Simulation summary

Si-O bond-breaking reaction in wet etching of borosilicate glass (modeled as a SiF₃-OB(OH)₂ cluster) by aqueous H₃PO₄, 3 extra explicit H2O, [etchant] = 1 M, associative pathway / LC-ωPBE-D3(BJ)/SMD//B3LYP-D4 (remark: this method missed its lab check; rough, as its top isn't a saddle) / maximum Gibbs energy rise from the reactants or any minimum to a later transition state at 25 °C 31.5 kJ/mol / log10 of the pseudo-first-order Eyring rate constant per bond in s⁻¹ at 25 °C and 1 mol/L etchant 7.3
fcc Ir(111) / 7 atomic planes of N-terminated WC-type TaN(0001) / fcc Ir(111) junction, stack listed bottom to top, 16:13:16 surface unit cells, maximum strain 1.8%, twist between close-packed rows of successive crystals 14° then 14°, leads twinned / r²SCAN + Landauer transport (remark: this method missed its lab check on sharp joins of pure metals; an idealized interface) / resistance–area product (RA) 12.4 fΩ m² / ⟨R⟩, average electron reflection probability 95.9 % / ballistic Landauer conductance per unit area 0.07738 ×10¹⁵ S/m²
gas-phase dissociative ionization e⁻ + SiMe2(NHtBu) → SiMe2⁺ + NHtBu + 2 e⁻ / PBE0-D3(BJ)//ωB97X-D3(BJ) (remark: not checked against measurements) / thermodynamic threshold (T = 0 K) 10.82 eV
a-SiN:H with 20 at.% H (Si₄₄N₆₂H₂₆ model), reaction Si-N + H2 → Si-H + H-N of one molecule with one Si-N bond, local geometry of one bond selected for a low transition state: length 1.75 Å, Si–N–Si angles involving it 116° and 133°, 4 N nearest neighbours at the attacked Si, 3 Si at the leaving N / r²SCAN+rVV10 (remark: the glass is a bond-switching model; other bonds change too; the attacked bond doesn't fully break) / ZPE correction to the barrier measured from the separated reactants (free gas and empty glass) 0.13 eV
Si(OH)₃-SiH₂OH + HO₂⁻ reaction in water (Si–Si bond oxidation, silicon cluster model), extra explicit H2O: 3, etchant: 1 mol/L, reaction type: multistep oxidation / r²SCAN-D4/SMD//B3LYP-D4 (remark: this method missed its lab check; no saddle was found, so a constrained structure stands in for it) / Gibbs energy of activation Δ‡G for TS1 measured from the isolated reactants (formation of the Si-O bond, 25 °C) 3.5 kJ/mol
CCC(CH₃)CO adsorbed on the Ru(101̄5) surface / r²SCAN+rVV10//rev-vdW-DF2 (remark: the same calculation in rev-vdW-DF2 missed its lab check) / formation energy w.r.t. CH₄(g) + H₂O(g) + H₂(g) 4.79 eV
Cl/Si(100)-(2×1) (1 Cl per dimer atom) vs a-HfO₂ (OH density 6.7 nm⁻²), initial uptake of MoO2Cl2 with no inhibitor, precursor partial pressure 10 Pa / transition-state theory on rev-vdW-DF2//r²SCAN+rVV10 (no better than guessing on published processes) (remark: this method missed its lab check on sticking probabilities; first steps on ideal surfaces, not a film's selectivity; one patch of a glass that a learned potential made; the limits are for a further step that takes 1 s or no time; this approach missed its lab check on selectivity) / lower-limit uptake-rate ratio of chlorine-passivated silicon to HfO₂ at 250 °C (log10 scale) -15.3 / lower-limit uptake-rate ratio of chlorine-passivated silicon to HfO₂ at 400 °C (log10 scale) -15.8 / lower-limit uptake-rate ratio of chlorine-passivated silicon to HfO₂ at 550 °C (log10 scale) -15.8 / upper bound on log₁₀[r_uptake(Cl-terminated Si)/r_uptake(HfO₂)] at T = 250 °C -8.4 / upper bound on log₁₀[r_uptake(Cl-terminated Si)/r_uptake(HfO₂)] at T = 400 °C -7.6 / upper bound on log₁₀[r_uptake(Cl-terminated Si)/r_uptake(HfO₂)] at T = 550 °C -6.7
otherwise H-covered Si(001)-2×1, band of the wag of GeH2 bonded to two Si (mixed with the twist of GeH2 bonded to two Si; one mode per cell) at the reacting site before the step Cl* + H* → HCl(g) (with one atom from each of two neighbouring top atoms that aren't dimerised (SiH-Cl and GeH-H); each site atom also has an outer H), 2.4 nm² cell / rev-vdW-DF2 / harmonic vibrational frequency 559 cm^-1